formula, symmetry, system, theory, remark, result
TiNb₂MoCo₈ intermetallic, P4̄m2, +1% equibiaxial strain in (100), PET-OMat-S (machine-learned potential), -, strain-induced change in total energy 2.933 meV atom⁻¹; mean in-plane normal stress in the tension-positive convention 3.682 GPa
Ag2CuSn, Pmm2, -0.8% biaxial strain in the (001) plane, PBEsol, doubtful, strain-induced change in total energy 0.792 meV atom⁻¹
lanthanum silver zinc arsenide (LaAgZnAs₂), P3m1, under +3.6% shear between [11̄00] and [0001], PBE, -, strain-induced change in total energy 0.474 meV atom⁻¹; shearing stress 0.278 GPa
Bi2RuFeO6, R3, "-3.6% biaxial strain in the (0001) plane, other dimensions held", MACE-MPA-0 (machine-learned potential), -, strain-induced change in total energy 34.85 meV atom⁻¹; mean in-plane normal stress in the tension-positive convention -13.51 GPa
SnSe₂O₆, Pa3̄, -0.75% [001] uniaxial strain, r²SCAN, -, strain-induced change in total energy 0.139 meV atom⁻¹; uniaxial stress σ (positive in tension) -0.270 GPa
rocksalt tin(II) telluride, Fm3̄m, +2% equibiaxial strain in (001), LDA, -, strain-induced change in total energy 10.33 meV atom⁻¹; mean in-plane normal stress in the tension-positive convention 2.599 GPa
Sn₅STe₄, I4/mmm, +1.5% [001] uniaxial strain, PBE, -, strain-induced change in total energy 2.060 meV atom⁻¹; uniaxial stress σ (positive in tension) 1.342 GPa
4H-zinc sulphide, P6₃mc, "under biaxial strain of +1.6% in the (0001) plane, other dimensions fixed", PET-OMat-S+D3(BJ) (machine-learned potential), -, strain-induced change in total energy 5.388 meV atom⁻¹; mean in-plane normal stress in the tension-positive convention 2.707 GPa
GeBiInTe₄, -, "nanosheet, uniaxially strained by +1.2% along a shortest lattice vector", PBE, -, "strain-induced change in total energy 0.317 meV atom⁻¹; σ2D (uniaxial, tensile positive) 0.491 N/m"
zincblende aluminum phosphide, F4̄3m, +1.2% equibiaxial strain in (110), PET-MAD-S 1.6 (machine-learned potential), -, strain-induced change in total energy 3.057 meV atom⁻¹; mean in-plane normal stress in the tension-positive convention 1.988 GPa
indium aluminum arsenide (In₄AlAs₅), R3m, under +1.5% shear between [0001] and [11̄00], r²SCAN, -, strain-induced change in total energy 0.523 meV atom⁻¹; shearing stress 0.406 GPa
potassium tin phosphide (KSn₃P₃), Pnma, "uniaxial [010] strain of -3.6%, laterally clamped", PET-MAD-S 1.6 (machine-learned potential), -, strain-induced change in total energy 10.94 meV atom⁻¹; uniaxial stress σ (positive in tension) -3.435 GPa